Computed values

| formula | space group | case | method | remark | result | experiment |
|---|---|---|---|---|---|---|
| PdAuSn8 | C222 | (010) slab, 5.8 Å thick layer | GGA-PBEsol | - | mean distance to the nearest neighbour 2.751 Å; distance between the film's outermost nuclei 2.752 Å; shortest distance between two atoms 2.741 Å | - |
| HfZr2N3 | P2_1/m | - | MACE-MPA-0 (machine-learned potential) | - | bulk modulus 257 GPa | - |
| Mg3ZnSi4O12 | C2 | - | MACE-MPA-0 (machine-learned potential) | - | bulk modulus 91 GPa | - |
| PtCu2 | P2_1/m | - | r²SCAN | - | density of states within about 0.2 eV of the Fermi level 0.405 states/eV per atom | - |
| YAl3O6 | C2/m | - | HSE06@PBE | - | calculated widest gap near the Fermi level 6.110 eV; calculated gap between filled and empty levels 6.110 eV | - |
| Ga3P2As | Imm2 | (010) surface, 17.8 Å film | HSE06@PBE | - | calculated smallest direct gap 1.978 eV | - |
| ScInO3 | R-3 | (10-11) slab, 13.2 Å thick layer | DFT-LDA | - | surface energy 1.9 J/m² | - |
| CaF2 | Pnma | (010) slab, 5.3 Å thick layer | GGA-PBE | - | ionization potential 8.4 eV | CaF2 (Fm-3m): ionisation energy 11.96 eV (printed as work function, counted from valence band top) |
| WMoN2 | Pmm2 | neutral interstitial H atom (H(i)), calculated in a cell of 32 atoms | vdW-DF-cx | - | density of states within about 0.4 eV of the Fermi level 0.484 states/eV per atom | - |
| orthorhombic CaCl2 | Pnnm | (001) surface, 4.1 Å film | rSCAN | doubtful: it includes the strain energy of another functional's geometry | surface energy 0.3 J/m² | - |
| dhcp Al | P6_3/mmc | neutral lattice vacancy (V(Al)) (site 2 of 2), calculated in a cell of 36 atoms | DFT-LDA | - | density of states within about 0.4 eV of the Fermi level 0.405 states/eV per atom | - |
| Ga3B3AsSb5 | Cm | - | PET-OMat-S (machine-learned potential) | - | volume 23 Å³ per atom | - |
| SnGeO2 | P4/nmm | neutral Sn vacancy (V(Sn)), calculated in a cell of 32 atoms | rev-vdW-DF2 | - | mean outward shift of the defect site's first shell of neighbours 0.183 Å; largest shift of a host atom 0.183 Å | - |
| alpha-ThSi2-type LaSi2 | I4_1/amd | (100) slab, 8.5 Å thick layer | GGA-PBEsol | - | surface energy 1.2 J/m² | - |
| BiSbTe3 | - | Si substitutional on Sb (Si(Sb)) in a sheet, 14.3% Si-doped, at an in-plane biaxial strain of +0.8% | GGA-PBE | - | ionization potential 4.9 eV | - |
| Mg3Au | P63/mmc | (0001) surface, 17.2 Å film | GGA-PBE | - | density of states within about 0.2 eV of the Fermi level 0.338 states/eV per atom | - |
| GaAl3As2SbP | Pm | Zn substituting for Ga, 1 in 4 | GGA-PBEsol | - | lattice constant a 7.058 Å; lattice constant b 3.991 Å; lattice constant c 7.096 Å; mean distance from the doped site to its 4 nearest neighbours 2.480 Å; change in volume per atom -0.472 % | - |
| TaNb4N5 | Amm2 | Cl substitutional on N (Cl(N)) (site 5 of 5), x_Cl = 20% | WC | - | density of states within about 0.4 eV of the Fermi level 0.310 states/eV per atom | - |
| InGa5As5Sb | P3m1 | neutral antisite Sb on the Ga sublattice (Sb(Ga)) (site 5 of 5), supercell size: 36 atoms, reference: pure elements | PET-OMat-S+D3(BJ) (machine-learned potential) | - | formation energy 1.9 eV | - |
| cubic Laves phase HfFe2 | - | neutral antisite Fe on the Hf sublattice (Fe(Hf)), calculated in a cell of 24 atoms | GGA-PBE | - | mean outward shift of the defect site's first shell of neighbours -0.031 Å; largest shift of a host atom 0.121 Å | - |
| Al2CO | P-6m2 | (11-20) slab, 6.9 Å thick layer | GGA-PBE | - | mean distance to the nearest neighbour 1.935 Å; distance between the film's outermost nuclei 5.575 Å; shortest distance between two atoms 1.890 Å | - |
| diamond cubic Si | Fd-3m | (001) slab, 9.5 Å layer with hydrogen surface passivation | DFT-LDA | - | calculated band gap 1.2 eV | bulk Si (cubic, Fd-3m): band gap 1.11 eV |
| MgSnSSe | R3m | (11-20) surface, 5.9 Å film | HSE06@PBE | - | calculated smallest direct gap 2.614 eV | - |
| PbCdSnTe3 | P3m1 | (11-20) surface, 4.4 Å film | r²SCAN | - | electron affinity 3.9 eV | - |